DFT results

Task: estimate the r²SCAN result for orthorhombic HoMnB4 in Pbam.
Answer: volume 10 Å³/atom

Q: What does r²SCAN give for afwillite (Ca3Si2O6(OH)2·2H2O)?
A: The mean electron effective mass is 0.48 m_e.

Q: What does r²SCAN give for La2NiRh3Si4 in P-4m2?
A: The bulk modulus is 143 GPa.

Task: estimate the r²SCAN result for cubic FrTlF3 in Fm-3m.
Answer: electrons per atom (filled shells, Tl 6s) 1.2, band centre from the valence band top (filled shells, Tl 6s) -3.30 eV, electrons per atom (filled shells, Tl 6p) 0.5, band centre from the valence band top (filled shells, Tl 6p) -4.09 eV, electrons per atom (filled shells, F 2p) 5.7 and band centre from the valence band top (filled shells, F 2p) -2.90 eV

Q: What does r²SCAN+rVV10 give for cubic Li3(NH3)12AsSe4 in I-43m?
A: The field gradient Vzz (Li) is 0.114 ×10²¹ V/m², the field gradient's asymmetry (Li) is 0.00, the quadrupole coupling size (Li) is 0.110 MHz, the highest NQR line (Li) is 0.055 MHz, the field gradient Vzz (As) is 0.00 ×10²¹ V/m² and the field gradient Vzz (N) is -7.24 ×10²¹ V/m².

Q: What does r²SCAN give for orthorhombic La4Ni3Ga in Pmm2?
A: The plasma frequency is 2.81 eV, the rms Fermi velocity is 3.04 ×10⁵ m/s, the resistivity times mean free path is 20.8 ×10⁻¹⁶ Ω m², the lowest plasma frequency is 2.10 eV, the highest plasma frequency is 3.31 eV and the resistivity times mean free path along best axis is 15.5 ×10⁻¹⁶ Ω m².

Task: estimate the r²SCAN+rVV10 result for triclinic C16H12BrNO in P-1.
Answer: energy above hull 201 meV/atom, cohesive energy 5.26 eV/atom and density 1.69 g/cm³

Task: estimate the r²SCAN result for tetragonal Sc4TiRh5 in P4/mmm.
Answer: reflectance (450 nm) 36 %, reflectance (550 nm) 41 %, reflectance (633 nm) 52 % and reflectance (650 nm) 54 %

Task: estimate the r²SCAN result for monoclinic CaPt3Al6 in P2_1/m.
Answer: states at Fermi level with spin-orbit coupling 0.28 per eV per atom and cohesive energy with spin-orbit coupling 4.81 eV/atom

Task: estimate the r²SCAN result for YNi4Ga in Cmmm.
Answer: elastic constant (C11) 240 GPa, elastic constant (C12) 102 GPa, elastic constant (C13) 106 GPa, elastic constant (C22) 254 GPa, elastic constant (C23) 101 GPa and elastic constant (C33) 290 GPa

Q: What does r²SCAN+rVV10 give for C24H28Cl4N4O4Pt in P-1?
A: The energy above hull is 295 meV/atom, the cohesive energy is 4.68 eV/atom, the density is 1.85 g/cm³ and the formation energy with spin-orbit coupling is -0.183 eV/atom.

Task: estimate the r²SCAN result for Ca2PtAu3Ge4 in P-4m2.
Answer: mean Bader charge (Ca) 1.47 e, mean Bader charge (Pt) -0.93 e, mean Bader charge (Au) -0.92 e and mean Bader charge (Ge) 0.19 e

Q: What does r²SCAN+rVV10 give for rhombohedral BiAuIn4Se8 in R3m?
A: The hole mass (in the ab plane) is 1.6 m_e and the hole mass (along c) is 1.1 m_e.

Q: What does r²SCAN+rVV10 give for rhombohedral InZr4S8 in R-3m (remark: metallic, and in good metals electrons carry most of the heat)?
A: The bulk over shear modulus is 0.82, the longitudinal sound speed is 3.71 km/s, the transverse sound speed is 2.53 km/s, the mean sound speed is 2.76 km/s, the Debye temperature is 281 K and the minimum lattice thermal conductivity is 0.57 W/(m K).

Q: What does r²SCAN+rVV10 give for SrNb4Se8 in C2/m?
A: The plasma frequency is 0.33 eV, the rms Fermi velocity is 1.52 ×10⁵ m/s, the resistivity times mean free path is 767 ×10⁻¹⁶ Ω m², the lowest plasma frequency is 0.18 eV, the highest plasma frequency is 0.43 eV and the resistivity times mean free path along best axis is 432 ×10⁻¹⁶ Ω m².

Task: estimate the r²SCAN result for orthorhombic Sr3In2Sn2 in Immm (remark: metallic, and in good metals electrons carry most of the heat).
Answer: bulk over shear modulus 1.53, longitudinal sound speed 3.67 km/s, transverse sound speed 2.17 km/s, mean sound speed 2.40 km/s, Debye temperature 221 K and minimum lattice thermal conductivity 0.42 W/(m K)